Simulation summary

r²SCAN run on LuMgPd₂ intermetallic [Fm3̄m, #225] finished: width of the hyperbolic range of photon energy = 0.00 eV, chroma C* = 15, lightness L* = 80, redness a* = -3, yellowness b* = 14, least plasma energy over polarisations = 6.92 eV